At the PBE+U level, Cs2 F9 K1 Ni3 [P63/mmc] shows a volume per atom of 15.3 Å3/atom.
According to LDA (VWN), tetrataenite (FeNi) ((001)-plane biaxial strain: +1%) has an average DOS within approximately ±0.2 eV of the Fermi level of 0.697 states/eV per atom, a Fermi-surface average of vF of 4.217 10⁵ m/s, a spin polarization near the Fermi level of -28.47 % and a largest local magnetic moment (spin contribution) of 2.512 Bohr magnetons. Measurements on unstrained Fe0.5Ni0.5 (alloy, Fm-3m) find an ordered moment of 2.6 μB (for Fe, neutron diffraction and magnetometry).